DFT results

r2SCAN+rVV10 gives RbLiSnTe2 (C2/m) a field gradient Vzz (Rb) of -1.91 ×10²¹ V/m², a field gradient's asymmetry (Rb) of 0.55, a quadrupole coupling size (Rb) of 6.18 MHz, a highest NQR line (Rb) of 3.24 MHz, a field gradient Vzz (Li) of 0.034 ×10²¹ V/m² and a field gradient's asymmetry (Li) of 0.19.
r2SCAN meta-GGA predicts that EuPtH6 (R-3m) has a field gradient Vzz (Eu) of 4.11 ×10²¹ V/m², a field gradient's asymmetry (Eu) of 0.00, a quadrupole coupling size (Eu) of 89.7 MHz, a highest NQR line (Eu) of 26.9 MHz, a field gradient Vzz (H) of 1.25 ×10²¹ V/m² and a field gradient's asymmetry (H) of 0.19.
r2SCAN+U gives FrMnFeF6 (Imma) a field gradient Vzz (Fr) of 1.74 ×10²¹ V/m², a field gradient's asymmetry (Fr) of 0.67, a field gradient Vzz (Mn) of -2.90 ×10²¹ V/m², a field gradient's asymmetry (Mn) of 0.33, a quadrupole coupling size (Mn) of 23.2 MHz and a highest NQR line (Mn) of 6.81 MHz.
r2SCAN+rVV10 gives Sr4Bi2O (I4/mmm) a field gradient Vzz (Bi) of -7.29 ×10²¹ V/m², a field gradient's asymmetry (Bi) of 0.00, a quadrupole coupling size (Bi) of 74.4 MHz, a highest NQR line (Bi) of 12.4 MHz, a field gradient Vzz (O) of 4.01 ×10²¹ V/m² and a field gradient's asymmetry (O) of 0.00.